Computed values

We ran PET-OMat-S (machine-learned potential) on monoclinic BiSbSe<sub>4</sub>Tl<sub>2</sub> [C2/m, No. 12] and found that its lowest optical phonon frequency at Γ (imaginary shown as negative) is 30.24 cm-1.
When orthorhombic N<sub>2</sub>TiZr<sub>3</sub> [Amm2, No. 38] is calculated with DFT-PBE, the lowest optical phonon frequency at Γ (imaginary shown as negative) is 56.43 cm-1.
When rhombohedral GaInSSe [R3m, No. 160] is calculated with PET-OMat-S+D3(BJ) (machine-learned potential), the lowest optical phonon frequency at Γ (imaginary shown as negative) is 18.94 cm-1.
When monoclinic MnP<sub>4</sub>Rh [P2/m, No. 10] is calculated with DFT (LDA), the lowest optical phonon frequency at Γ (imaginary shown as negative) is 191.2 cm-1.